compound & symmetry & system & method & remark & result & experimental value \\
\hline
CoTiSi & Pnma & (100) slab, 6.1 Å film & r2SCAN & doubtful: it includes the strain energy of another functional's geometry & surface energy 2.78 J/m² & - \\
ordered Zr$_{0.5}$Ti$_{0.5}$PdSi$_{2}$ & Pm & neutral Si vacancy defect (site 2 of 4), 32-atom cell, from the pure elements & r2SCAN & doubtful: it includes the strain energy of another functional's geometry & formation energy 0.57 eV & - \\
hcp elemental silver & P6$_{3}$/mmc & (10$\bar{1}$0) slab, 9.9 Å film & LDA & doubtful: it includes the strain energy of another functional's geometry & surface energy 1.15 J/m² & Ag (Fm-3m): mean surface energy 1.14 J/m² (crystal-vapour) \\
Ta$_{2}$F & Fmmm & neutral F vacancy defect, 36-atom cell & PBEsol & - & mean outward shift of the defect site's first shell of neighbours 0.282 Å; largest shift of a host atom 0.282 Å & - \\
ZrSnTe & P4/nmm & (100) surface, 10.3 Å film & PBEsol & - & work function 4.34 eV & - \\
Be3CS & P3m1 & Cl substituting for S, under -1.2% of biaxial strain in the (0001) plane (on the ordered crystal's own axes), 16.7% Cl & PBE+D3(BJ) & doubtful & theoretical widest gap near the Fermi level 1.027 eV & - \\
6H-ZnS & P63mc & (10-10) surface, 7.7 Å film & HSE06@PBE & - & theoretical band gap 2.06 eV & bulk ZnS (6H, P63mc): band gap 3.84 eV \\
Ga2AlN3 & P3m1 & - & PBEsol & - & lattice constant a 3.154 Å; lattice constant c 7.725 Å & - \\
beta-cristobalite silicon dioxide & I$\bar{4}$2d & neutral Si vacancy defect, 24-atom cell, O-rich & WC & doubtful: it includes the strain energy of another functional's geometry & formation energy 8.11 eV & - \\
Bi$_{2}$NiPd & P$\bar{3}$m1 & - & PBE & - & density of states within about 0.2 eV of the Fermi level 0.586 states/eV per atom; mean Fermi velocity 6.533 10⁵ m/s & - \\
ThCr2Si2-type BaRu2As2 & I4/mmm & - & PBEsol & - & volume 20.8 Å³ per atom & - \\
gamma-GaSe & R3m & sheet, 4 layers & LDA & doubtful & electron affinity 4.55 eV & GaSe (phase not stated): electron affinity 3.35 eV \\
SnRbCsIBr$_{5}$ & Imm2 & - & PBEsol & - & mean electron effective mass 0.29 electron masses & - \\
Ge$_{7}$Si$_{5}$ & Cm & - & PBE & - & shear modulus (Hill average) 53.59 GPa; Young's modulus (Hill average) 128.9 GPa; Poisson's ratio (Hill average) 0.203; Vickers hardness (empirical estimate) 8.093 GPa & - \\
galena (lead sulphide) & - & (001) slab, 14.8 Å film & PBEsol & - & electron affinity 3.64 eV & PbS (Fm-3m): electron affinity 4.6 eV (300 K) \\
C & I41/amd & O substituting for C, under -1% of biaxial strain in the (001) plane, 1 in 32 & SCAN & doubtful: it includes the strain energy of another functional's geometry & substitution energy 5.91 eV & - \\
GeS & - & sheet & PBE & - & ionization potential 4.97 eV & - \\
wurtzite aluminum nitride & P6$_{3}$mc & neutral H in an interstitial position, 48-atom cell, N-rich & PET-OMat-S (machine-learned potential) & - & formation energy 2.79 eV & - \\
massicot (lead monoxide) & - & two-dimensional (2D) nanosheet, 1 layer & LDA & - & electron affinity 2.46 eV & - \\
AlGaYN$_{3}$ & P2$_{1}$ & (100) slab, 5.1 Å film & HSE06@PBE & - & ionization potential 4.24 eV & - \\
ordered Cd$_{0.5}$Mg$_{0.5}$Se & Pmc2$_{1}$ & - & PBEsol & - & shear modulus (Hill average) 14.59 GPa; Young's modulus (Hill average) 39.88 GPa; Poisson's ratio (Hill average) 0.367; longitudinal speed of sound in a polycrystal 3.926 km/s; transverse speed of sound in a polycrystal 1.800 km/s; elastic Debye temperature 200.9 K & - \\
ordered Ge$_{0.25}$Si$_{0.75}$ & Imm2 & (010) slab, 19.2 Å film, hydrogen-capped & revPBE & - & surface energy relative to the bulk and H2 molecules 0.215 J/m² & - \\
SrH2 & Fm-3m & (111) surface, 10.2 Å film & PBE & - & distance between the film's outermost nuclei 8.378 Å; shortest distance between two atoms 2.504 Å & - \\
C54 TiGe2 & Fddd & Ta substituting for Ti, 8.33% Ta & r2SCAN & - & lattice constant a 5.024 Å; lattice constant b 8.618 Å; lattice constant c 8.774 Å; mean distance from the doped site to its 10 nearest neighbours 2.798 Å; change in volume per atom 0.070 % & - \\
ordered GaTe$_{0.125}$Se$_{0.375}$S$_{0.5}$ & - & two-dimensional (2D) nanosheet & vdW-DF & - & theoretical band gap 2.22 eV & - \\
HfNi3 & P63/mmc & (0001) surface, 8.6 Å film & PBE & - & mean distance to the nearest neighbour 2.547 Å; distance between the film's outermost nuclei 6.340 Å; shortest distance between two atoms 2.493 Å & - \\
Al$_{2}$GaN$_{2}$As & I$\bar{4}$m2 & - & PET-OMat-S (machine-learned potential) & - & elastic constant C44 80.98 GPa; Poisson's ratio (Hill average) 0.304; Vickers hardness (empirical estimate) 8.118 GPa; longitudinal speed of sound in a polycrystal 6.628 km/s; transverse speed of sound in a polycrystal 3.519 km/s; elastic Debye temperature 480.7 K & - \\
SnGe2SeTe2 & P3m1 & B substituting for Ge (next to 6 Te), 12.5% B & PBE & - & net spin moment of the cell 0.974 μB; largest spin moment on one atom 0.578 μB & - \\
ZnHgMgTe$_{3}$ & P3m1 & (11$\bar{2}$0) slab, 4.5 Å film & PBE+D3 & - & electron affinity 3.30 eV & - \\
hexagonal tungsten disilicide & - & (11$\bar{2}$0) slab, 5.3 Å film & PBEsol & - & mean distance to the nearest neighbour 2.518 Å; distance between the film's outermost nuclei 4.720 Å; shortest distance between two atoms 2.476 Å & - \\
Ga2AlAs3 & P1 & neutral Al vacancy (site 1 of 2), 24-atom cell & PBEsol & - & mean outward shift of the defect site's first shell of neighbours -0.202 Å; largest shift of a host atom 0.277 Å & - \\
PdIrGe & P4/nmm & (100) slab, 5.7 Å film & PBEsol & - & work function 4.97 eV & - \\